- the first transition state in the aqueous cleavage of the Ti-N bond of TiF3-NH2 (a cluster model of the oxidised surface of a nitride of Ti) by HF with H3O⁺, 3 further explicit waters, etchant at 1 mol/L, its parts already together, a path on which the metal first binds the new group; at this point: Ti-F forms and H transfer: B3LYP-D4/C-PCM Ti-N distance (bond to the leaving group) 2.171 Å, magnitude of the imaginary frequency 88 cm-1, Ti-F distance (forming bond) 2.927 Å, angle between the forming bond and the bond to the leaving group 71 degrees
- product complex of the gas-phase silylation Ti(N(CH3)2)4 + SiH4 → Ti(N(CH3)2)3(SiH3) + HN(CH3)2, spin singlet: ωB97X-D3(BJ) Ti-N distance (bond that the reaction breaks) 2.37 Å, Ti-N Mayer bond order (bond that the reaction breaks) 0.29, H-Si distance (bond that the reaction breaks) 3.09 Å, H-Si Mayer bond order (bond that the reaction breaks) 0.00, Ti-Si distance (bond that the reaction forms) 2.59 Å, Ti-Si Mayer bond order (bond that the reaction forms) 0.87
- the transition state of the gas-phase ligand exchange Ti(N(CH3)2)3Cp + AlH3 → TiH(N(CH3)2)2Cp + AlH2(N(CH3)2), singlet path: ωB97X-D3(BJ) Ti-N distance (breaking bond) 3.40 Å, Ti-N Mayer bond order (breaking bond) 0.06, Al-H distance (breaking bond) 1.70 Å, Al-H Mayer bond order (breaking bond) 0.39, Ti-H distance (forming bond) 1.76 Å, Ti-H Mayer bond order (forming bond) 0.57
- gas-phase ligand exchange Ti(N(CH3)2)4 + SiH2Cl2 → Ti(N(CH3)2)3Cl + SiH2ClN(CH3)2: ωB97X-D3(BJ) Ti-N distance (reacting bond in the first reactant) 1.90 Å, Ti-N Mayer bond order (reacting bond in the first reactant) 0.96, Hirshfeld charge on the Ti in the first reactant 0.51 e, Si-Cl distance (reacting bond in the second reactant) 2.04 Å, Si-Cl Mayer bond order (reacting bond in the second reactant) 1.18, Hirshfeld charge on the Si in the second reactant 0.35 e
- homogeneous gas-phase protolytic reaction between TiI₄ and N₂H₄ producing Ti(NH₂NH)I₃ and HI: ωB97X-D3(BJ) Ti-N distance (new bond in the first product) 1.83 Å, Ti-N Mayer bond order (new bond in the first product) 1.54, Hirshfeld charge on the Ti in the first product 0.26 e, H-I distance (new bond in the second product) 1.61 Å, H-I Mayer bond order (new bond in the second product) 0.99
- gaseous Ti(NMe2)(OMe)3: PBE0-D3(BJ) Ti-N distance (centre to ligand) 1.885 Å, Ti-O distance (centre to ligand) 1.799 Å, intrinsic atomic orbital charge on the central Ti 1.46 e, Bader charge on the central Ti 2.26 e
- product complex of the gas-phase protolysis Ti(N(CH3)2)4 + HCl → Ti(N(CH3)2)3Cl + HN(CH3)2, spin singlet: ωB97X-D3(BJ) Ti-N distance (bond that the reaction breaks) 2.42 Å, Ti-N Mayer bond order (bond that the reaction breaks) 0.27, H-Cl distance (bond that the reaction breaks) 2.90 Å, H-Cl Mayer bond order (bond that the reaction breaks) 0.00, Ti-Cl distance (bond that the reaction forms) 2.32 Å, Ti-Cl Mayer bond order (bond that the reaction forms) 0.98
- the second transition state in the aqueous cleavage of the Ti-N bond of Ti(OOH)(OH)2-NHTi(OH)3 (a cluster model of titanium nitride in peroxide) by HF2⁻, 3 further explicit waters, etchant at 1 mol/L, a path on which the metal first binds the new group; at this point: Ti-F forms: B3LYP-D4/C-PCM Ti-N distance (bond to the leaving group) 2.213 Å, magnitude of the imaginary frequency 61 cm-1, Ti-F distance (forming bond) 2.990 Å, angle between the forming bond and the bond to the leaving group 90 degrees